With HSE06 hybrid DFT, we obtain for fluorite-type PtAl₂ an electronic DOS in a window of about ±0.2 eV centered on the Fermi energy of 0.336 states/eV per atom and a mean Fermi velocity ⟨v_F⟩ of 11.73 10⁵ m/s.